First-principles data

compound  symmetry  case  method  remark  result
(211)-oriented cubic Ag3Sn3Ge2P6 surface  I-43m  -  r2SCAN  perhaps lowered by a distortion  surface energy 0.76 J/m²
SmHfF7  P21  -  r2SCAN  4f moments left out  net moment 0.00 μB per atom
cubic La3TlO  Pm-3m  -  r2SCAN+rVV10  -  density 8.17 g/cm³; energy above competing phases -59 meV/atom; cohesive energy 5.13 eV/atom; states at Fermi level 0.57 per eV per atom
cubic trinickel silicide  Pm-3m  -  r2SCAN, from the Fermi surface  -  mean plasma frequency 1.97 eV
(110)-oriented full-Heusler Co2FeGe surface  -  -  r2SCAN+rVV10  -  work function 4.83 eV
Y2MnCo2  Cmce  -  r2SCAN  -  density 6.11 g/cm³; energy above competing phases 75 meV/atom; cohesive energy 4.24 eV/atom; states at Fermi level 0.70 per eV per atom
(112)-oriented orthorhombic Ca3Pd4P4 surface  Pmmm  -  r2SCAN  on (112), S next to Ca and Pd, H to Pd  energy of H2S's fragments side by side in r2SCAN -1.23 eV
Sc32Mg16CO15  R-3m  no spin  r2SCAN  -  density 3.11 g/cm³; cohesive energy 4.74 eV/atom; states at Fermi level 0.604 per eV per atom
(101)-oriented orthorhombic YIrSi surface  Pnma  -  LDA  -  work function 3.14 eV
monoclinic SbTe2  C2/m  -  optB86b-vdW  -  energy of formation -0.06 eV per atom
Ga24Si5CO48  P2/m  -  r2SCANh  -  energy of formation -2.15 eV per atom
triclinic Mg2Mn3O7  P-1  -  r2SCAN  -  largest atomic moment 3.13 μB; magnetisation 0.00 T; lead of parallel spins over the best other order -43 meV per magnetic atom